Simulation summary

formula & space group & system & method & remark & result \\
\hline
GaIn$_{2}$Zr$_{3}$ & P4/mmm & uniaxially strained by -0.75% along [100] & GGA-PBEsol & - & cell volume per atom 20.1 Å³ per atom \\
WV2S2Se4 & P3m1 & +4.5% shear strain between [11-20] and [1-100] & GGA-PBEsol & - & magnetic moment per atom 0.18 μB per atom \\
Bi$_{2}$PtMnO$_{8}$ & Cmmm & - & GGA-PBEsol & - & E$_{form}$ -1.04 eV atom⁻¹ \\
VBr$_{2}$I & Ama2 & parallel spin alignment & r2SCAN+D3(BJ) & - & maximum local spin moment 1.897 μB \\
Zn$_{4}$Ag$_{4}$Au & I4/mmm & - & MACE-MPA-0 (machine-learned potential) & doubtful: it relaxed to a cell whose proportions differ from the given one's by over 8% & E$_{form}$ -0.08 eV atom⁻¹ \\
ErNiSb & F-43m & on the lattice of ErNiBi & PBEsol+U+SOC & - & maximum local spin moment 2.846 μB; magnitude of the largest atomic orbital magnetic moment 3.420 μB \\
GaAl$_{6}$ScN$_{8}$ & P3m1 & uniaxially strained by +3.6% along [0001] & MN15-L & - & computed band-gap energy 2.71 eV \\
C18H14N2S4 & P21/c & +1% biaxial strain in the (100) plane, other dimensions held & DD-r2SCANH & - & computed smallest valence-to-conduction band gap at the same k-point 4.106 eV \\
PbNa$_{2}$I$_{4}$ & Imma & Imma-type order, 46% pairs of dissimilar atoms & GGA-PBEsol & - & total energy with respect to the Cmmm-ordered phase 39.77 meV per atom \\
Zr2InN & P63/mmc & -1.6% biaxial strain in the (0001) plane & HSE06 & - & density of electronic states g(E) within roughly 0.2 eV on either side of the Fermi level 0.320 states/eV per atom; energy difference ΔE with respect to the unstrained lattice 7.254 meV per atom; average in-plane normal stress (+ tensile, − compressive) -4.405 GPa \\
gadolinium ditelluride (GdTe$_{2}$) & P4/nmm & - & PET-OMat-S (machine-learned potential) & - & cell volume per atom 30.0 Å³ per atom \\
SnIn$_{3}$Ag$_{8}$ & R3m & uniaxially strained by +1% along [0001] & HSE06 & - & density of electronic states g(E) within roughly 0.4 eV on either side of the Fermi level 0.305 states/eV per atom; energy difference ΔE with respect to the unstrained lattice 0.373 meV per atom; applied uniaxial stress (σ > 0 for tension) 0.707 GPa \\